Calculated properties

Compound; System; Functional; Remark; Distance from Al to its nearest bonded Ni neighbour [Å]; Maximum Al–Ni bond length [Å]; Al-Al bond length (min) [Å]; max. Al-Al bond distance [Å]; d(Al–F_ads) [Å]
clean NiAl(110); "surface Al atom (bonded to 6 Ni and 4 Al, and to F of the adsorbate; 0.1 Å above the adsorbate-free surface's top heavy atom) beside reacted WF6 (split into F5W (on Al and Ni) and F (on Al)), adsorption density 1.08 nm⁻²"; r²SCAN+rVV10; other products may be lower; 2.46; 2.62; 2.82; 2.99; 1.82